Calculated properties

formula, symmetry, case, functional, surface formation energy [J m⁻²]
Cs6TlPb5Br18, P-1, (100) surface, r²SCAN+rVV10, 0.2